DFT results

amorphous In-Ga-Zn-O (In:Ga:Zn = 2:1:2), O atom (bonded to 2 Ga and 1 Zn at 1.82 to 1.92 Å), melt-quench model no. 1, without defects by HSE06 on r2SCAN geometries (remark: such values missed their lab check; a learned potential made the glass) => ¹⁷O QCC (C_Q) 5.59 MHz
amorphous In-Ga-Zn-O (In:Ga:Zn = 1:1:2), O atom (bonded to 1 In, 1 Ga and 1 Zn at 1.84 to 2.17 Å) (the lower in coupling of 2 such), melt-quench model no. 1, without defects by r2SCAN with semicore states (remark: such values missed their lab check; a learned potential made the glass) => ¹⁷O QCC (C_Q) 4.71 MHz
amorphous In-Ga oxide (In:Ga = 1:1), O atom (bonded to 1 In and 2 Ga; 3.60 Å from the defect) at interstitial H (charge +1; as a hydroxyl; nearest metals Ga at 2.5 Å, Ga at 2.7 Å, In at 2.7 Å, In at 2.7 Å and Ga at 2.8 Å) by HSE06 on r2SCAN geometries (remark: such values missed their lab check; a learned potential made the glass) => ¹⁷O QCC (C_Q) 5.66 MHz
amorphous In-Ga mixed oxide with a molar In-to-Ga ratio of 3:1, O atom (bonded to 3 In; 2.65 Å from the defect) at interstitial H (charge -1; as a hydroxyl; nearest metals In at 2.6 Å, In at 2.6 Å, In at 3.2 Å, Ga at 3.2 Å and In at 3.3 Å) by DFT-r2SCAN (remark: such values missed their lab check; a learned potential made the glass; it may ionize in a larger cell; metals trap two of the electrons, and in HSE06 such forms are almost never as stable as charge +1) => ¹⁷O QCC (C_Q) 2.92 MHz, asymmetry parameter η of the electric field gradient tensor 0.32
reduced-density amorphous InGaZnO₄ (ρ = 5.24 g cm⁻³), O atom (bonded to 2 In and 2 Zn at 2.02 to 2.12 Å), melt-quench model no. 7, without defects by LAK on r2SCAN geometries (remark: such values missed their lab check; a learned potential made the glass) => ¹⁷O QCC (C_Q) 1.57 MHz
amorphous In-Ga-Zn oxide (In:Ga:Zn = 4:1:1), O atom (bonded to 2 In, 1 Ga and 1 Zn; 2.94 Å from the defect) at an O vacancy (charge +2; the missing O was bonded to 2 In, 1 Ga and 1 Zn; nearest metals Ga at 2.3 Å, In at 2.3 Å, In at 2.5 Å, Zn at 2.7 Å and In at 3.6 Å) by HSE06 on r2SCAN geometries (remark: such values missed their lab check; a learned potential made the glass; includes a lasting rearrangement of the glass; the sign means little, as η is near 1) => ¹⁷O QCC (C_Q) 2.79 MHz
amorphous In-Ga-Zn oxide (In:Ga:Zn = 1:4:1), O atom (bonded to 3 Ga and 1 Zn; 3.21 Å from the defect) at an O vacancy holding two H (charge +2; as one H on metal and a hydroxyl; the missing O was bonded to 1 In and 2 Ga; nearest metals Ga at 1.6 Å, Ga at 2.0 Å, In at 2.6 Å, Ga at 3.2 Å and Ga at 3.3 Å) by LAK on r2SCAN geometries (remark: such values missed their lab check; a learned potential made the glass) => ¹⁷O QCC (C_Q) 0.63 MHz
amorphous In-Ga-Zn oxide (In:Ga:Zn = 2:1:1), O atom (bonded to 2 In and 2 Zn; 2.61 Å from the defect) at an O vacancy holding two H (charge 0; as two H on metals; the missing O was bonded to 1 In, 1 Ga and 2 Zn; nearest metals In at 1.9 Å, Ga at 2.0 Å, Zn at 2.1 Å, Zn at 2.2 Å and Zn at 3.6 Å) by DFT-r2SCAN (remark: such values missed their lab check; a learned potential made the glass) => ¹⁷O QCC (C_Q) -2.43 MHz, asymmetry parameter η of the electric field gradient tensor 0.59
amorphous In-Ga-Zn-O (In:Ga:Zn = 4:2:3), O atom (of a hydroxyl; neighbours In at 2.08 Å (which has 6 O), In at 2.18 Å (5 O), Zn at 2.27 Å (5 O); H at 1.010 Å; 1.01 Å from the defect) at interstitial H (charge +1; as a hydroxyl; nearest metals Zn at 2.5 Å, Zn at 2.5 Å, In at 2.5 Å, Ga at 2.8 Å and Ga at 2.8 Å) by LAK on r2SCAN geometries (remark: such values missed their lab check; a learned potential made the glass) => ¹⁷O QCC (C_Q) 4.52 MHz, asymmetry parameter η of the electric field gradient tensor 0.72
amorphous In-Zn oxide (In:Zn = 1:3), O atom (bonded to 3 In and 1 Zn at 1.99 to 2.36 Å), defect-free, quenched sample 4 by r2SCAN with semicore states (remark: such values missed their lab check; a learned potential made the glass; the sign means little, as η is near 1) => ¹⁷O QCC (C_Q) -2.05 MHz
amorphous Ga-Zn oxide (Ga:Zn = 2:1), O atom (neighbours Zn at 1.95 Å (which has 4 O), Zn at 1.98 Å (4 O), Zn at 2.09 Å (3 O), Zn at 2.09 Å (5 O); 2.67 Å from the defect) at interstitial H (charge -1; as H on metal; nearest metals Zn at 1.7 Å, Zn at 1.8 Å, Zn at 1.9 Å, Ga at 3.1 Å and Ga at 3.5 Å) by LAK on r2SCAN geometries (remark: such values missed their lab check; a learned potential made the glass; usually not the lowest form at this charge; includes a lasting rearrangement of the glass) => ¹⁷O QCC (C_Q) 2.85 MHz, asymmetry parameter η of the electric field gradient tensor 0.52
amorphous Ga2O3, O atom (bonded to 3 Ga; 2.96 Å from the defect) (the lower in coupling of 2 such) at an O vacancy (charge 0; the missing O was bonded to 3 Ga; nearest metals Ga at 1.2 Å, Ga at 1.9 Å, Ga at 2.5 Å, Ga at 3.3 Å and Ga at 3.4 Å) by HSE06 on r2SCAN geometries (remark: such values missed their lab check; a learned potential made the glass; includes a lasting rearrangement of the glass) => ¹⁷O QCC (C_Q) 5.47 MHz
amorphous In-Ga-Zn-O (In:Ga:Zn = 10:1:1), O atom (bonded to 3 In and 1 Zn; 3.58 Å from the defect) at an O vacancy (charge 0; the missing O was bonded to 2 In and 1 Ga; nearest metals In at 1.7 Å, In at 1.8 Å, Ga at 2.2 Å, In at 3.6 Å and Zn at 3.8 Å) by HSE06 on r2SCAN geometries (remark: such values missed their lab check; a learned potential made the glass; it may ionize in a larger cell) => ¹⁷O QCC (C_Q) 3.99 MHz
amorphous In-Ga-Zn-O (In:Ga:Zn = 2:2:1), O atom (bonded to 1 In, 1 Ga and 2 Zn at 1.88 to 2.18 Å), melt-quench model no. 2, without defects by HSE06 on r2SCAN geometries (remark: such values missed their lab check; a learned potential made the glass) => ¹⁷O QCC (C_Q) 2.54 MHz
amorphous In-Ga-Zn-O (In:Ga:Zn = 5:1:3), O atom (neighbours Zn at 1.99 Å (which has 4 O), In at 2.18 Å (6 O), In at 2.20 Å (5 O), In at 2.20 Å (5 O); 2.79 Å from the defect) at an O vacancy holding one H (charge +1; as H on metal; the missing O was bonded to 3 In and 1 Zn; nearest metals Zn at 1.8 Å, In at 2.2 Å, In at 2.3 Å, In at 2.5 Å and In at 3.6 Å) by HSE06 on r2SCAN geometries (remark: such values missed their lab check; a learned potential made the glass; the sign means little, as η is near 1) => ¹⁷O QCC (C_Q) -1.59 MHz, asymmetry parameter η of the electric field gradient tensor 0.91
amorphous In-Zn mixed oxide with a molar In-to-Zn ratio of 1:1, O atom (bonded to 4 In; 2.98 Å from the defect) at an O vacancy (charge 0; the missing O was bonded to 2 In and 1 Zn; nearest metals In at 1.7 Å, Zn at 1.7 Å, In at 1.8 Å, Zn at 3.4 Å and Zn at 3.5 Å) by HSE06 on r2SCAN geometries (remark: such values missed their lab check; a learned potential made the glass) => ¹⁷O QCC (C_Q) -0.49 MHz